formula & space group & system & method & ΔE$_f$ [eV atom⁻¹] \\
\hline
Ga2C & P2/m & - & r2SCAN meta-GGA & 0.06 \\
BaHg3Fe2Os2O12 & Pn-3 & - & r2SCAN+rVV10 & -1.29 \\
Cu$_2$TiSeO$_6$ & P6$_3$22 & - & r2SCAN+rVV10 & -1.30 \\
FeWN$_2$ & P6$_3$/mmc & - & r2SCAN meta-GGA & -0.33 \\
YFe$_2$SiC & Cmcm & - & DFT (PBEsol) & -0.61 \\
NaSb5O12 & R3m & no spin & r2SCAN meta-GGA & -1.49 \\
Si6B7P7H36 & P2 & - & r2SCAN meta-GGA & -0.10 \\
Ti3SiO6 & Pbcm & - & r2SCAN+U & -3.03 \\
Ba2MoTcO6 & I4/mmm & - & r2SCAN meta-GGA & -2.53 \\
Mn$_2$VTe$_5$ & P1 & - & r2SCAN+rVV10 & -0.48 \\
Nb$_2$Cu$_2$B & Cm & - & r2SCAN meta-GGA & -0.30 \\
ZrSnS4 & P63/mmc & - & r2SCAN+rVV10 & -1.00 \\